Relaxed structures from a DFT study of ZrCp(NMe2)3 adsorbed on chlorinated monoclinic HfO2(-111), with 2.3 terminal Cl and 6.9 bridging Cl per nm²

They can include metastable forms and reference structures, such as a clean host or a free molecule. Learned potentials proposed many of the starting structures, and made any amorphous part.

A slab (C11Cl24H23Hf36N3O60Zr), relaxed in r2SCAN+rVV10 with the first 42 atoms held:
158
Lattice="11.8704 0 0 -4.9449 11.0328 0 0 0 35" pbc="T T F"
Cl 4.511 2.11 5
Cl -1.092 5.788 5.001
Cl 5.171 9.465 5
Cl -0.351 2.509 5.469
Cl 5.913 6.187 5.468
Cl 0.31 9.863 5.469
Cl 7.944 3.608 5.684
Cl 2.34 7.286 5.684
Cl -3.265 10.963 5.684
Cl 7.888 0.628 5.99
Cl 2.283 4.305 5.99
Cl -3.322 7.982 5.99
O 10.39 0.469 7.192
Hf 9.594 2.335 7.177
O 4.785 4.146 7.191
Hf 3.989 6.012 7.177
O -0.821 7.824 7.192
Hf -1.616 9.69 7.177
Hf 3.752 2.41 7.281
Hf -1.853 6.087 7.281
Hf 4.412 9.765 7.281
O 4.139 0.48 7.472
O -1.466 4.158 7.473
O 4.799 7.835 7.473
Hf 6.124 0.074 7.667
Hf 0.519 3.752 7.667
Hf 6.784 7.429 7.666
O 1.78 2.051 7.759
O 8.045 5.729 7.76
O 2.44 9.406 7.759
Hf 0.452 0.42 7.875
Hf 6.717 4.098 7.874
Hf 1.112 7.775 7.874
O 5.896 2.092 8.122
O 0.29 5.77 8.122
O 6.556 9.447 8.122
O -0.585 2.196 8.509
O 5.681 5.873 8.509
O 0.076 9.551 8.509
O 8.383 2.891 8.671
O 2.777 6.569 8.671
O -2.828 10.246 8.671
O 3.76 2.922 9.388
O -1.846 6.599 9.387
O 4.42 10.277 9.389
O 6.624 0.19 9.747
O 1.018 3.868 9.747
O 7.284 7.545 9.748
O 0.229 0.29 9.986
O 6.495 3.967 9.986
O 0.889 7.645 9.985
Hf 5.439 2.032 10.284
Hf -0.167 5.71 10.282
Hf 6.098 9.388 10.284
O 4.191 0.41 10.449
O 4.852 7.765 10.45
O -1.414 4.087 10.451
Hf -0.274 2.317 10.623
Hf 5.993 5.993 10.623
Hf 0.387 9.671 10.621
Hf 8.527 3.477 10.668
Hf 2.923 7.156 10.666
Hf -2.683 10.833 10.667
O 9.672 1.692 10.829
O 4.067 5.37 10.83
O -1.539 9.047 10.829
Hf 8.429 0.063 10.982
Hf 2.825 3.739 10.981
Hf -2.783 7.418 10.98
O 1.753 1.821 11.296
O 8.02 5.497 11.296
O 2.415 9.176 11.294
O 7.237 1.908 11.516
O 1.634 5.588 11.514
O -3.973 9.265 11.517
O 4.496 2.842 11.885
O -1.109 6.521 11.88
O 5.157 10.198 11.885
O -0.126 2.904 12.645
O 6.141 6.582 12.644
O 0.538 10.266 12.639
O 3.244 7.267 12.75
O 8.842 3.584 12.752
O -2.367 10.944 12.751
O 7.976 0.002 13.146
O 2.371 3.682 13.144
O -3.234 7.356 13.142
Hf 1.544 1.681 13.412
Hf 7.811 5.355 13.413
Hf 2.208 9.036 13.409
O 0.208 0.061 13.514
O 6.469 3.737 13.508
O 0.87 7.42 13.5
Hf 7.729 2.023 13.573
Hf 2.128 5.705 13.565
Hf -3.478 9.377 13.571
O 9.714 1.623 13.815
O 4.111 5.303 13.815
O -1.493 8.98 13.806
Hf 4.496 3.371 13.994
Hf -1.105 7.047 13.982
Hf 5.159 10.725 13.996
O 3.459 1.631 14.118
Hf -1.356 3.443 14.142
O -2.143 5.305 14.111
Hf 4.912 7.123 14.139
O 4.12 8.986 14.123
Hf -0.694 10.801 14.132
Cl 0.38 5.156 15.246
Cl 5.98 1.466 15.267
Cl 6.646 8.822 15.26
Cl 0.322 2.179 15.611
Cl 6.58 5.848 15.611
Cl 0.973 9.523 15.602
Cl 8.575 3.257 15.807
Cl 2.985 6.935 15.818
Cl -2.618 10.612 15.816
Cl 3.781 3.666 16.293
Cl -1.839 7.33 16.271
Cl 4.458 11.021 16.296
H -1.054 4.332 17.522
H 1.315 4.94 17.895
H 7.584 8.166 17.893
H -0.923 9.59 18.033
H 1.287 8.096 18.264
C -1.214 4.482 18.603
H -3.13 9.32 18.56
H 9.61 4.775 18.724
C 8.049 8.523 18.826
H 7.334 5.946 18.941
C 1.061 5.088 18.956
C -0.442 9.314 18.958
H -1.077 3.501 19.086
N -0.317 5.481 19.139
C 0.723 8.525 19.079
H 1.743 5.839 19.358
H 7.241 8.956 19.438
H 1.278 4.135 19.463
N -3.152 7.448 19.517
C 7.759 6.408 19.848
Zr -1.18 7.106 20.089
C -0.886 9.644 20.262
H 8.222 5.619 20.445
H 6.916 6.812 20.429
C 0.997 8.361 20.457
H -1.762 10.227 20.505
H 1.815 7.798 20.883
C 0.003 9.055 21.189
H -0.229 4.578 21.775
N -1.485 6.242 21.939
H -0.066 9.115 22.265
C -0.812 5.109 22.529
H -2.797 7.802 22.453
C -2.286 6.951 22.914
H -1.532 4.399 22.965
H -0.13 5.408 23.342
H 8.809 6.299 23.346
H -1.682 7.333 23.753

A slab (C11Cl24H23Hf36N3O60Zr), relaxed in r2SCAN+rVV10 with the first 42 atoms held:
158
Lattice="11.8704 0 0 -4.9449 11.0328 0 0 0 35" pbc="T T F"
Cl 4.511 2.11 5
Cl -1.092 5.788 5.001
Cl 5.171 9.465 5
Cl -0.351 2.509 5.469
Cl 5.913 6.187 5.468
Cl 0.31 9.863 5.469
Cl 7.944 3.608 5.684
Cl 2.34 7.286 5.684
Cl -3.265 10.963 5.684
Cl 7.888 0.628 5.99
Cl 2.283 4.305 5.99
Cl -3.322 7.982 5.99
O 10.39 0.469 7.192
Hf 9.594 2.335 7.177
O 4.785 4.146 7.191
Hf 3.989 6.012 7.177
O -0.821 7.824 7.192
Hf -1.616 9.69 7.177
Hf 3.752 2.41 7.281
Hf -1.853 6.087 7.281
Hf 4.412 9.765 7.281
O 4.139 0.48 7.472
O -1.466 4.158 7.473
O 4.799 7.835 7.473
Hf 6.124 0.074 7.667
Hf 0.519 3.752 7.667
Hf 6.784 7.429 7.666
O 1.78 2.051 7.759
O 8.045 5.729 7.76
O 2.44 9.406 7.759
Hf 0.452 0.42 7.875
Hf 6.717 4.098 7.874
Hf 1.112 7.775 7.874
O 5.896 2.092 8.122
O 0.29 5.77 8.122
O 6.556 9.447 8.122
O -0.585 2.196 8.509
O 5.681 5.873 8.509
O 0.076 9.551 8.509
O 8.383 2.891 8.671
O 2.777 6.569 8.671
O -2.828 10.246 8.671
O 3.76 2.922 9.389
O -1.845 6.599 9.389
O 4.419 10.276 9.386
O 6.624 0.19 9.748
O 1.019 3.868 9.747
O 7.284 7.545 9.747
O 0.229 0.289 9.985
O 6.495 3.967 9.986
O 0.889 7.644 9.986
Hf 5.438 2.034 10.285
Hf -0.167 5.71 10.285
Hf 6.099 9.386 10.28
O 4.193 0.409 10.45
O -1.415 4.087 10.45
O 4.851 7.764 10.452
Hf -0.273 2.315 10.621
Hf 5.992 5.994 10.624
Hf 0.387 9.67 10.624
Hf 8.527 3.478 10.667
Hf 2.922 7.154 10.668
Hf -2.682 10.832 10.666
O 9.671 1.692 10.827
O 4.067 5.369 10.83
O -1.537 9.046 10.83
Hf 8.427 0.062 10.978
Hf 2.824 3.74 10.982
Hf -2.78 7.416 10.982
O 1.756 1.82 11.293
O 8.018 5.499 11.297
O 2.414 9.174 11.296
O 7.237 1.909 11.518
O 1.633 5.586 11.518
O -3.97 9.263 11.513
O 4.498 2.844 11.885
O -1.108 6.519 11.886
O 5.155 10.196 11.878
O -0.12 2.912 12.637
O 6.139 6.582 12.647
O 0.537 10.257 12.646
O -2.358 10.941 12.749
O 8.84 3.588 12.751
O 3.238 7.262 12.753
O 7.974 -0.001 13.141
O 2.373 3.678 13.146
O -3.233 7.357 13.146
Hf 1.55 1.678 13.408
Hf 7.81 5.356 13.414
Hf 2.207 9.031 13.412
O 0.212 0.061 13.487
O 6.472 3.736 13.515
O 0.865 7.412 13.513
Hf 7.731 2.02 13.572
Hf 2.125 5.699 13.574
Hf -3.475 9.38 13.565
O 9.717 1.624 13.793
O 4.11 5.301 13.817
O -1.492 8.977 13.818
Hf 4.499 3.37 13.996
Hf -1.108 7.045 13.997
Hf 5.164 10.724 13.973
O 3.465 1.628 14.116
Hf -1.354 3.442 14.13
O -2.145 5.306 14.118
Hf 4.911 7.122 14.145
O 4.123 8.984 14.115
Hf -0.692 10.799 14.142
Cl 6.648 8.837 15.249
Cl 5.987 1.467 15.274
Cl 0.378 5.133 15.269
Cl 0.301 2.147 15.589
Cl 6.586 5.856 15.612
Cl 0.978 9.523 15.612
Cl 8.593 3.255 15.812
Cl 2.973 6.933 15.811
Cl -2.621 10.618 15.815
Cl 9.382 -0.001 16.258
Cl 3.778 3.661 16.293
Cl -1.819 7.338 16.297
H 5.307 8.024 17.52
H -0.661 3.481 17.917
H 7.638 8.826 18.005
H 1.266 2.003 18.224
H 8.014 1.773 18.406
H 2.699 10.166 18.398
C 5.091 8.209 18.587
H 4.024 8.408 18.669
C -1.046 3.154 18.898
H 9.738 3.218 18.863
C 7.289 8.961 19.04
H 5.307 7.264 19.111
N 5.877 9.298 19.11
N -0.601 1.821 19.23
C 0.852 1.774 19.216
C 8.049 1.131 19.273
C 2.912 10.767 19.269
H 1.221 0.789 19.512
H -3.964 9.734 19.502
H -0.683 3.895 19.629
H 7.498 8.019 19.571
H 1.282 2.504 19.92
Zr 10.322 0.111 19.957
C 8.322 1.531 20.604
C 3.07 10.297 20.594
H 8.53 2.538 20.937
H 3.001 9.268 20.917
C 8.296 0.377 21.422
N 6.472 10.955 21.699
H 6.26 8.872 21.823
H -0.141 1.981 21.953
H 8.476 0.349 22.486
C -0.083 1.052 22.524
C 6.533 9.721 22.453
H 7.548 9.543 22.841
H 0.945 0.95 22.902
H 5.857 9.732 23.324
H 11.132 1.154 23.405
